First-principles data

HSE predicts that LiAmVF6 (P-31c) has a calculated band gap of 0.6 eV. r²SCAN predicts that Ti4NiGa3 (Pmm2) has a site moments (Ni) of 0.29 μB.